[PBEsol ΔSCF on r²SCAN+rVV10 geometries] hydroxylated m-HfO2(-111) slab with 2.3 singly coordinated and 2.3 bridge-bonded OH groups per nm² of surface, F atom (bonded to Mo; F-Mo 1.86 Å) of intact adsorbed MoF6, coverage 0.76 per nm² (remark: its lab check passed, but had no case like this; partly dissociated, with a bond stretched by over 18%): F 1s core-electron binding energy (CEBE) from the adsorbate-free substrate's vacuum level on a scale anchored to one measured line = 689.68 eV
[HSE06 ΔSCF on r²SCAN+rVV10 geometries] Si(100)-(2×1), with one F on each dimer atom, surface F atom (bonded to Si, and to Zr of the adsorbate; level with the adsorbate-free surface's top heavy atom; one of 2 alike) beside reacted ZrCl4 (split into Cl3FZr (with F from the slab, on F) and Cl (on Si)), coverage 0.85 per nm² (remark: its lab check passed, but had no case like this; other products may be lower): F 1s core-electron binding energy (CEBE) from the adsorbate-free substrate's vacuum level on a scale anchored to one measured line = 692.06 eV
[r²SCAN ΔSCF on r²SCAN+rVV10 geometries] amorphous Si3N4 surface with 4.3 NH2 and 4.3 NH groups per nm², F atom (bonded to Hf; accepting an H bond from N; F-Hf 1.98 Å; one of 3 alike) of intact adsorbed HfF4, coverage 0.86 per nm² (remark: its lab check passed, but had no case like this; one small patch, and a learned potential made the glass; the surface is metastable, as it has a lower form): F 1s core-electron binding energy (CEBE) from the adsorbate-free substrate's vacuum level on a scale anchored to one measured line = 688.41 eV
[PBEsol ΔSCF on r²SCAN+rVV10 geometries] F-terminated amorphous SiO2 (4.1 F nm⁻²), surface F atom (bonded to Si; 0.2 Å below the surface's top heavy atom; one of 6 alike) (remark: its lab check passed, but had no case like this; one small patch, and a learned potential made the glass; the surface is metastable, as it has a lower form): EB(F 1s) (E_vac = 0, calibrated to one experimental line) = 693.14 eV
[r²SCAN ΔSCF on r²SCAN+rVV10 geometries] a-Al2O3 functionalized with OH at 7.2 groups/nm², F atom (in F2S; bonded to S; one of 2 alike) of reacted SF4 (split into F2OS (with O from the slab, with no bond to the surface), HF (with H from the slab, with no bond to the surface) and F (on Al)), coverage 0.90 per nm² (remark: its lab check passed, but had no case like this; one small patch, and a learned potential made the glass; the surface is metastable, as it has a lower form; other products may be lower): F 1s core-electron binding energy (CEBE) from the adsorbate-free substrate's vacuum level on a scale anchored to one measured line = 692.12 eV
[PBEsol ΔSCF on r²SCAN+rVV10 geometries] pristine Mo(110), F atom (in C4F4; bonded to C, and to Mo of the surface; one of 2 alike) of reacted hexafluorobutadiene (split into C4F4 (on Mo) and 2 × F (on Mo)), coverage 0.89 per nm² (remark: its lab check passed, but had no case like this; other products may be lower): F 1s core-level binding energy relative to EF (calibrated against one experimental peak) = 685.31 eV
[PBEsol ΔSCF on r²SCAN+rVV10 geometries] Ru(0001) surface with a 1/4 ML p(2×2) oxygen adlayer in hcp hollow sites, F atom (bonded to Ru of the surface; one of 2 alike) of reacted SF6 (split into F3S (with no bond to the surface) and 3 × F (on Ru)), coverage 0.99 per nm² (remark: its lab check passed, but had no case like this; other products may be lower): F 1s core-level binding energy relative to EF (calibrated against one experimental peak) = 683.11 eV